Simulation summary

At the r2SCAN meta-GGA level, (111) cleavage with Mn replacing Al atoms at the fracture plane in Al [#225] (3.63 Mn per nm² or 1 per 4 primitive cells of the plane, neutral cell, cut between atomic planes 2.30 Å apart, with Mn in the crystal before cleaving) (remark: estimated from the stress that remains) shows a dilation normal to the plane of the sheet of -0.02 Å.